Ga4AlSb2As3 (Cm) by rSCAN (remark: doubtful: it includes the strain energy of another functional's geometry) → mixing energy relative to Ga₄AlSb₅ and Ga₄AlAs₅ in the Imm2 structure 20.38 meV/atom